First-principles data

Crystal	Symmetry	Theory	Formation energy per atom [eV/atom]
Na2ZnC2O6	R-3, rhombohedral	r2SCAN	-1.74
NaTcO5P	Pna21, orthorhombic	r2SCAN	-2.13
In5Co2Zr4	P2/m, monoclinic	r2SCAN	-0.40
Li2MgGa	F-43m	PBE	-0.24